Simulation summary

Task: estimate the ωB97M-V//r²SCAN+rVV10 result for the reaction [C2H4S2]H* + HfCl4 → [C2H4S2]HfCl3* + HCl at a full inhibitor layer of 1,2-ethanedithiol (bound by ethanedithiol + NH2* → C2H5S2* + NH3; 3.4 per nm²), less one molecule per cell, on amorphous Si3N4 with 4.3 NH2 and 4.3 NH per nm² (1.16 nm² cell) (remark: not checked against measurements; a lower path may exist; its edge-sharing tetrahedra may be unusually reactive; one patch of a glass that a learned potential made; the reference layer relaxed to a lower form; the slab has a lower form).
Answer: transition-state energy referenced to the reactants at infinite separation 0.24 eV and barrier height measured from the adsorbed state 1.72 eV